Calculated properties

We ran r2SCAN on Sr<sub>2</sub>Mg<sub>3</sub>Rh<sub>2</sub> (space group C2/m) and found that its L* is 79, its CIELAB red-green coordinate a* is 1, its b* is 3 and its metric chroma C*<sub>ab</sub> is 3.